Calculated properties

| formula | symmetry | functional | calculated bandgap [eV] |
|---|---|---|---|
| AgV4Se8 | C2/m | HSE06 hybrid DFT | 0.00 |